Calculated properties

formula & space group & functional & result \\
\hline
AlScGe & I4/mmm & r2SCAN & density 4.48 g/cm³; energy above the lowest-energy combination of other phases 6 meV per atom; cohesive energy E$_{c}$ 4.47 eV per atom; N(E$_{F}$) 0.39 per eV per atom \\
Pd$_{2}$CaGe$_{2}$ & I4/mmm & r2SCAN & density 7.05 g/cm³; energy above the lowest-energy combination of other phases -34 meV per atom; cohesive energy E$_{c}$ 4.34 eV per atom; N(E$_{F}$) 0.50 per eV per atom \\
In$_{2}$Au$_{2}$La & I4/mmm & PBEsol & density 10.82 g/cm³; N(E$_{F}$) 0.52 per eV per atom \\
BeZnI$_{4}$ & I$\bar{4}$ & r2SCAN+rVV10 & density 4.72 g/cm³; energy above the lowest-energy combination of other phases 2 meV per atom; cohesive energy E$_{c}$ 2.56 eV per atom \\